Simulation summary

monoclinic zirconia (P2_1/c), defect pair of a Ga atom occupying a Zr lattice site and an O vacancy defect, charge 0, spin 1/2, on the O site with 3 Zr at a mean 2.09 Å, about C1 symmetry, nucleus: Zr with 6 O at 2.04 to 2.26 Å, with the most spin by PBEsol on HSE06 geometries (remark: hardly checked against measurements for such a metal; this charge is never the stable one; much of the isotropic part may be the PAW potential's error; the isotropic part is numerically unsure by about 3 MHz; the orbital term is left out, and may be large; the isotropic part lacks core polarization) -> isotropic hyperfine parameter a for zirconium-91 -73.8 MHz